{"compound": "reconstructed bare monoclinic HfO2(001)", "system": "recoil ejection of O from the surface, O atom 2.13 Å below the topmost atom, with 4 O-Hf bonds to the surface, 13.89 eV recoil along the outward surface normal, 1.06 nm² cell, 0 K, single trajectory", "method": "r2SCAN molecular dynamics", "force pulling the O back (at 39.92 fs) [eV/Å]": 2.20, "force pulling the O back (at 50.64 fs) [eV/Å]": 1.27, "force pulling the O back (at 63.73 fs) [eV/Å]": 0.68, "force pulling the O back (at 79.03 fs) [eV/Å]": 0.30}
{"compound": "rearranged form of fluorinated β-Ga2O3(010), with terminal F and bridging F", "system": "recoil ejection of O from the surface, O atom 1.75 Å below the topmost atom, with 3 O-Ga bonds to the surface, 9.664 eV recoil along the outward surface normal, 1.37 nm² cell, 0 K, single trajectory", "method": "r2SCAN molecular dynamics", "force pulling the O back (at 5.08 fs) [eV/Å]": 3.34, "force pulling the O back (at 10.68 fs) [eV/Å]": 5.36, "force pulling the O back (at 16.34 fs) [eV/Å]": 5.75, "force pulling the O back (at 25.75 fs) [eV/Å]": 1.95, "force pulling the O back (at 38.05 fs) [eV/Å]": 1.25, "force pulling the O back (at 53.85 fs) [eV/Å]": 0.58}